Simulation summary

At the RPBE//rev-vdW-DF2 level, the reaction CHCHO* → C2H2* + O* on W(110) (remark: not checked against measurements) shows a reaction energy (each species adsorbed separately) of -2.61 eV. According to r2SCAN+rVV10//rev-vdW-DF2, the elementary step SiH4* → SiH3* + H* on O-covered Mo(110) with 10.7 preadsorbed O atoms per nm² (periodic surface cell of 1.12 square nanometres) (remark: not checked against measurements; an adsorbed state may be short-lived; it may split as it lands; the layer rearranges into a lower form than its reference; the layer rearranges into a higher form than its reference, and a lower one may exist; the layer has a lower arrangement that the search missed) has a reaction energy (each species adsorbed separately) of -1.21 eV. According to optB88-vdW//r2SCAN+rVV10, the reaction RuO4 → RuO3* + O* at a full inhibitor layer of pivalic acid (bound by tBuCOOH → C5H9O2* + ½ H2; 3.8 per nm²) on bare Ru(0001) (1.57 nm² cell) (remark: not checked against measurements; the inhibitors move aside, over an unknown barrier) has a reaction energy (from the separated reactants to the adsorbed products) of -4.93 eV. At the r2SCAN+rVV10 level, the reaction SiH3Cl → SiH3* + Cl* (opening one of the surface's Si-O bonds) on dried amorphous SiO2, with strained, exposed Si and 1.4 free OH per nm² (1.45 nm² cell) (remark: not checked against measurements; one patch of a glass that a learned potential made; the slab has a lower form) shows a reaction energy (from the separated reactants to the adsorbed products) of -1.38 eV. At the rev-vdW-DF2 level, the reaction C2H2* → 2 CH* on Al-terminated γ-TiAl(110) (remark: not checked against measurements) shows a reaction energy (each species adsorbed separately) of -0.46 eV. At the RPBE//rev-vdW-DF2 level, cyclo[CH(SiI2)CHCHCHCH]* → cyclo[CH(SiI)CHCHCHCH]* + I* on Si-terminated RhSi(011) (MnP type, b < a < c) (remark: not checked against measurements) shows a reaction energy (each species adsorbed separately) of 0.12 eV. At the optB88-vdW//rev-vdW-DF2 level, SiBr3CH3* → SiBr2CH3* + Br* on the Si-terminated Mo3Si(110) surface (remark: not checked against measurements; an adsorbed state has a lower form, perhaps behind a barrier) shows a reaction energy (each species adsorbed separately) of -1.26 eV. At the r2SCAN on r2SCAN+rVV10 geometries level, the reaction Al-O + HF → Al-F + H-O of one molecule with one Al-O bond in Al2O3 in non-crystalline form (one representative scissile bond (1.91 Å), attacked Al centre bound to 5 O, leaving-group O bound to 4 Al at 91°, 92° and 156° to the scissile bond) (remark: the same calculation in r2SCAN+rVV10 missed its lab check on reaction energies; a learned potential made the glass; the search is unsure in glasses with a metal; the molecule splits at another bond first; the attacked bond doesn't fully break) shows a reaction energy (from the free gas and the empty glass, negative if favourable) of 0.36 eV. At the HSE06-D3(BJ)//r2SCAN+rVV10 level, the reaction Hf(NMe2)4 → HfC8H24N4(H)* (in which the surface's O-H bond parts, with what it took from the surface in brackets; Hf(NMe2)4 = tetrakis(dimethylamido)hafnium) at a full inhibitor layer of pivalic acid (bound by tBuCOOH + OH* → C5H9O2* + H2O; 3.3 per nm²), less one molecule per cell, on a-HfO2 with a surface OH coverage of 6.7 per nm² (1.19 nm² periodic slab model) (remark: not checked against measurements; a product has no bond to the surface, and might desorb; one patch of a glass that a learned potential made) shows a reaction energy (from the separated reactants to the adsorbed products) of -0.68 eV. At the optB88-vdW//rev-vdW-DF2 level, the bond-breaking step that turns adsorbed AlHF2 into adsorbed AlF2 plus hydrogen adatom on Al/Ni-terminated NiAl(110) (remark: this method puts whole depositions too far uphill) shows a reaction energy (each species adsorbed separately) of -0.08 eV. According to rev-vdW-DF2, CH2N(CH)CHC* -> CH2N(C)CHC* + H* on δ-Ni2Si(100) with Ni termination, in the b < a < c setting (remark: not checked against measurements) has a reaction energy (each species adsorbed separately) of 0.41 eV. According to RPBE//rev-vdW-DF2, Ir(CH2CHCH2)* → Ir(CH2CHCH)* + H* on Ir(111) (remark: this method puts whole depositions too far uphill) has a reaction energy (each species adsorbed separately) of 0.59 eV.